compound; space group; functional; result
C16H12I2MnN8; C2/c, monoclinic; r2SCAN+rVV10; "magnitude of the Mn spin magnetic moment with spin-orbit coupling 4.23 Bohr magnetons; net μ_spin (SOC) 5.00 μB per formula unit"
RbIn2NpCl6; R3, rhombohedral; r2SCAN+U; "magnitude of the Np spin magnetic moment with spin-orbit coupling 3.56 Bohr magnetons; net μ_spin (SOC) 3.88 μB per formula unit"
Ce3Tl5; Cmcm, orthorhombic; r2SCAN meta-GGA; magnitude of the Ce spin magnetic moment with spin-orbit coupling 1.05 Bohr magnetons
Hf6Fe5Ni; Immm; r2SCAN meta-GGA; magnitude of the Ni spin magnetic moment with spin-orbit coupling 0.45 Bohr magnetons
NiFePa2O8; I-4, tetragonal; r2SCAN+U; "magnitude of the Ni spin magnetic moment with spin-orbit coupling 1.98 Bohr magnetons; magnitude of the Fe spin magnetic moment with spin-orbit coupling 3.85 Bohr magnetons; net μ_spin (SOC) 2.00 μB per formula unit"
Cs2AuF4; P4/mmm, tetragonal; r2SCAN meta-GGA; magnitude of the Au spin magnetic moment with spin-orbit coupling 0.54 Bohr magnetons
Ni4RhPt5; P4/mmm, tetragonal; r2SCAN meta-GGA; "magnitude of the Ni spin magnetic moment with spin-orbit coupling 0.93 Bohr magnetons; magnitude of the Rh spin magnetic moment with spin-orbit coupling 0.80 Bohr magnetons; magnitude of the Pt spin magnetic moment with spin-orbit coupling 0.38 Bohr magnetons; net μ_spin (SOC) 6.05 μB per formula unit"
PaHCl2; P63/mmc, hexagonal; r2SCAN+rVV10; "magnitude of the Pa spin magnetic moment with spin-orbit coupling 1.08 Bohr magnetons; net μ_spin (SOC) 1.94 μB per formula unit"
Na2AgPbCl8; P-1; r2SCAN+rVV10; magnitude of the Ag spin magnetic moment with spin-orbit coupling 0.38 Bohr magnetons
Gd2O2Te; I4/mmm; r2SCAN meta-GGA; magnitude of the Gd spin magnetic moment with spin-orbit coupling 6.82 Bohr magnetons
TiPdAu4; P21/m, monoclinic; r2SCAN meta-GGA; magnitude of the Ti spin magnetic moment with spin-orbit coupling 0.58 Bohr magnetons
FePdTe4; P2/m, monoclinic; r2SCAN+rVV10; magnitude of the Fe spin magnetic moment with spin-orbit coupling 2.67 Bohr magnetons
YWMnSi2; I-4m2, tetragonal; r2SCAN meta-GGA; "magnitude of the W spin magnetic moment with spin-orbit coupling 0.17 Bohr magnetons; magnitude of the Mn spin magnetic moment with spin-orbit coupling 3.12 Bohr magnetons; net μ_spin (SOC) 2.57 μB per formula unit"
Tl3NiMn2F9; P-3m1, trigonal; r2SCAN+U; "magnitude of the Ni spin magnetic moment with spin-orbit coupling 1.74 Bohr magnetons; magnitude of the Mn spin magnetic moment with spin-orbit coupling 4.25 Bohr magnetons"
RbMo2PoO8; C2/c, monoclinic; r2SCAN meta-GGA; "magnitude of the Mo spin magnetic moment with spin-orbit coupling 0.04 Bohr magnetons; net μ_spin (SOC) 0.22 μB per formula unit"
Na4CeAc3S8; R-3m, rhombohedral; r2SCAN+rVV10; "magnitude of the Ce spin magnetic moment with spin-orbit coupling 0.99 Bohr magnetons; net μ_spin (SOC) 0.99 μB per formula unit"
PuRe2SiC; Cmcm, orthorhombic; r2SCAN meta-GGA; magnitude of the Pu spin magnetic moment with spin-orbit coupling 4.33 Bohr magnetons
Sr4SnRuO8; P4/mmm, tetragonal; r2SCAN meta-GGA; "magnitude of the Ru spin magnetic moment with spin-orbit coupling 1.15 Bohr magnetons; net μ_spin (SOC) 2.04 μB per formula unit"
AgPt2F11; I4/mcm, tetragonal; r2SCAN meta-GGA; "magnitude of the Ag spin magnetic moment with spin-orbit coupling 0.14 Bohr magnetons; magnitude of the Pt spin magnetic moment with spin-orbit coupling 0.20 Bohr magnetons; net μ_spin (SOC) 1.23 μB per formula unit"
Na4CuPoO6; C2/c, monoclinic; r2SCAN meta-GGA; magnitude of the Cu spin magnetic moment with spin-orbit coupling 0.63 Bohr magnetons
AgCoTeO6; Cc, monoclinic; r2SCAN+U; "magnitude of the Ag spin magnetic moment with spin-orbit coupling 0.42 Bohr magnetons; magnitude of the Co spin magnetic moment with spin-orbit coupling 0.90 Bohr magnetons"
Na2Mn2VTe6; C2/m, monoclinic; r2SCAN+rVV10; "magnitude of the Mn spin magnetic moment with spin-orbit coupling 3.89 Bohr magnetons; magnitude of the V spin magnetic moment with spin-orbit coupling 2.17 Bohr magnetons; magnitude of the Te spin magnetic moment with spin-orbit coupling 0.15 Bohr magnetons; net μ_spin (SOC) 9.19 μB per formula unit"
VCrCoPt; Pmmm; r2SCAN meta-GGA; "magnitude of the V spin magnetic moment with spin-orbit coupling 1.47 Bohr magnetons; magnitude of the Cr spin magnetic moment with spin-orbit coupling 2.77 Bohr magnetons; magnitude of the Co spin magnetic moment with spin-orbit coupling 1.44 Bohr magnetons; net μ_spin (SOC) 2.69 μB per formula unit"
RbPbCoCl5; C2/c, monoclinic; r2SCAN+U+rVV10; magnitude of the Co spin magnetic moment with spin-orbit coupling 2.59 Bohr magnetons